DFT results

a-Ga-Zn-O (cation ratio Ga:Zn = 1:2), Zn atom (neighbours O at 1.83, 1.88 and 1.94 Å; nearest metal Zn at 2.87 Å), pristine, quenched model 4 by LAK ΔSCF on r²SCAN geometries (remark: not checked against measurements; a learned potential made the glass) -> Zn 2p core-level shift (CLS) from the mean Zn binding energy in the pristine film 0.33 eV